First-principles data

formula & case & theory & remark & binding energy to a neighbouring Nb vacancy (positive if they attract) [eV] \\
\hline
Ag-for-Nb substitution in amorphous NbN & mean across local environments, one per site & PBEsol on r2SCAN geometries & not checked against measurements; a learned potential made the glass; only 2 sites gave a value; sites were chosen for an easy hop of the host's atom & 0.14 \\